Calculated properties

ordered Si0.5Sn0.5 (P6_3mc), (11-20)-oriented surface, H-terminated 4.2 Å slab by DFT-r2SCAN → E_vac − E_VBM 5.6 eV
CaHgGeSb2 (P-6m2), substitutional Sc impurity at the Ca site, 12.5% Sc doping by DFT-r2SCAN (remark: doubtful: the cells may differ in a second way, such as a distortion that only some of them made, so their differences needn't come from the stated change) → density of states within about 0.4 eV of the Fermi energy 0.397 states/eV per atom
CdGeP2 chalcopyrite, (1 1 0)-oriented surface, 6.1 Å thick layer by HSE06@PBE → EA 4.6 eV; vs experiment: CdGeP2 (chalcopyrite, I-42d): electron affinity = 3.98 eV
KFe2S3 (Cmcm), substitutional Cl impurity at the S site (4-fold site), 1-in-12 replacement by SevenNet-0 (machine-learned potential) → substitutional energy 0.2 eV
BPS4 (I-4), substitutional Hg impurity at the B site, 1-in-5 replacement by PET-OMat-S (machine-learned potential) → substitutional energy 1.9 eV
Sc2InN3 (Immm), (0 0 1)-oriented surface, 4.8 Å thick layer by DFT-PBEsol → mean NN distance 2.229 Å, z_max − z_min of the slab's atomic positions 3.240 Å, smallest interatomic separation 2.186 Å
cubic Na3SbSe4, (0 0 1)-oriented surface, 7.4 Å thick layer by DFT-PBEsol → EA 4.4 eV
GeSi8C3 (P3m1), S substituting for C (site 3 of 3), 1 in 9 by GFN1-xTB (tight binding) → density of states within about 0.4 eV of the Fermi energy 0.170 states/eV per atom